formula & symmetry & case & method & remark & result & observed \\
\hline
HfZrAg2 & P4mm & Nb substituting for Zr, 10% Nb & DFT-r2SCAN & - & DOS within ~0.4 eV of EF 0.500 states/eV per atom & - \\
V5CrPd2 & P-4m2 & - & DFT-r2SCAN & doubtful & E_form -0.11 eV per atom & - \\
Nb2TiC3 & C2/m & N_{C} center (site 1 of 2), sublattice concentration 1/18 & r2SCAN+rVV10 & - & ΔE_sub -1.51 eV & - \\
CaHgBr2 & R-3m & - & PET-OMat-S (machine-learned potential) & without LO-TO splitting & maximum zone-center phonon frequency (no LO-TO splitting) 226 cm-1 & - \\
Y3ScIn2N6 & Pmmm & - & DFT-r2SCAN & - & mean bond length at the In site for 6-fold coordination 2.374 angstrom & - \\
MnFe2Pt2Ni5 & C2/m & neutral Pt-on-Ni antisite (next to 4 Fe, 3 Mn, 4 Ni and 1 Pt), 30-atom cell & DFT-r2SCAN & - & DOS within ~0.4 eV of EF 0.560 states/eV per atom; spin polarization around the Fermi energy -46.18 %; M_tot per cell 43.37 μ_B; largest local spin magnetic moment μ_spin 3.723 μ_B & - \\
Rh5Zn & P4/mmm & (101) surface, 5.2 Å thick film & HSE12s & - & DOS within ~0.2 eV of EF 0.785 states/eV per atom & - \\
hexagonal strontium nickelate & P63/mmc & - & DFT-PBEsol & - & E_form -1.76 eV per atom & - \\
CaYPd6 & P-6m2 & neutral V_{Pd} center (site 2 of 2), relative to the pure elements, supercell of 24 atoms & DFT-HSE06 & doubtful: it includes the strain energy of another functional's geometry & formation energy E_f 1.28 eV & - \\
LaIr2Ge2 & P4/nmm & (100) surface, 4.3 Å thick film & DFT (LDA) & doubtful: it includes the strain energy of another functional's geometry & surface energy per unit area 1.53 J m-2 & - \\
In4PAs2Sb & I-42m & (100) surface, 12.3 Å thick film & MS-B86bl & doubtful: it includes the strain energy of another functional's geometry & surface energy per unit area 0.76 J m-2 & - \\
Fr2MgF4 & I4/mmm & (100) surface, 8.4 Å film & HISS & - & electron affinity 0.97 eV & - \\
HfTaNiSi2 & C2/m & - & DFT (LDA) & - & DOS within ~0.2 eV of EF 0.493 states/eV per atom & - \\
In3Ga3N4As2 & P3m1 & - & DFT (LDA) & - & DOS within ~0.4 eV of EF 0.154 states/eV per atom & - \\
Pd8AuSn2 & Immm & (010) surface, 10.8 Å thick film & DFT-r2SCAN & - & work function Φ 4.81 eV & - \\
MgHgZn2Se4 & Cm & - & DFT-r2SCAN & - & E_form -0.83 eV per atom & - \\
CoAgCu2 & R3m & (11-20) surface, 7.8 Å thick film & DFT-HSE06 & - & calculated energy gap 0.00 eV & - \\
NiB & I41/amd & (110) surface, 4.1 Å film & PBEsol+DMFT & - & calculated energy gap 0.00 eV & bulk NiB (Cmcm): band gap 0 eV (metallic, no gap) \\
Ta5Mo4Ni & P4/mmm & (110) surface, 4.5 Å thick film & EAM (force field) & - & surface energy per unit area 2.11 J m-2 & - \\
BeZnI4 & C2 & S substituting for I, 1 in 24 & rVV10 & doubtful: it relaxed to a cell whose proportions differ from the given one's by over 8% & M_tot per cell 1 μ_B; largest local spin magnetic moment μ_spin 0.363 μ_B & - \\
Cs3H2F & I4/mmm & (100) surface, 8.7 Å thick film & HSEsol & doubtful: it includes the strain energy of another functional's geometry & surface energy per unit area 0.22 J m-2 & - \\
Ti2Rh9Cu & P4/mmm & - & DFT-PBEsol & - & DOS within ~0.4 eV of EF 0.942 states/eV per atom & - \\
Fe2GeSi & P4/mmm & - & PET-OMat-S (machine-learned potential) & - & bulk modulus 206 GPa & - \\
wurtzite GaP & P63mc & (11-20) surface, 7.7 Å film & rVV10 & - & valence band maximum below the vacuum level 5.66 eV & GaP (F-43m): ionisation energy 5.83 eV (photothreshold) \\
TaNbC2 & P-3m1 & B_{C} center (next to 4 Nb and 1 Ta), sublattice concentration 1/16 & rev-vdW-DF2 & doubtful & DOS within ~0.4 eV of EF 0.384 states/eV per atom & - \\
TaNb7N5 & Amm2 & neutral Nb vacancy (site 3 of 4), 26-atom cell & r2SCAN+SOC & - & DOS within ~0.4 eV of EF 0.460 states/eV per atom & - \\
AgSn5 & Cmmm & (100) surface, 7.5 Å thick film & DFT-r2SCAN & doubtful & DOS within ~0.2 eV of EF 0.426 states/eV per atom & - \\
MoRu2Ni2 & I4mm & Pb_{Mo} center, sublattice concentration 1/5 & r2SCAN-L & - & DOS within ~0.4 eV of EF 1.283 states/eV per atom & - \\
arsenopyrite-type FeAsSe & - & (100) surface, 10.7 Å thick film & DFT-r2SCAN & - & valence band maximum below the vacuum level 5.07 eV & - \\
RuCo8 & I4/mmm & - & DFT-PBEsol & - & magnetic moment 1.38 μB per atom & - \\
V2HfTa2C5 & R3m & neutral Vac_{C} center (next to 6 Ta), 40 atoms per supercell & DFT-HSE06 & - & DOS within ~0.4 eV of EF 0.267 states/eV per atom & - \\
HT-TiPtGe & Pnma & (010) surface, 5.8 Å thick film & MS-PBEl & - & calculated energy gap 0.00 eV & - \\